Calculated properties

r2SCAN+rVV10 run on monoclinic C₇H₉NO (P2₁/c) finished: occupation n_2p per N atom = 4.1, band center ε_2p − E_VBM of occupied N states = -6.14 eV
r2SCAN run on orthorhombic AmP₃O₉ (C222₁) finished: occupation n_6d per Am atom = 1.1, band center ε_6d − E_VBM of occupied Am states = -5.42 eV, occupation n_5f per Am atom = 6.1, band center ε_5f − E_VBM of occupied Am states = -0.45 eV, occupation n_3p per P atom = 1.0, band center ε_3p − E_VBM of occupied P states = -7.13 eV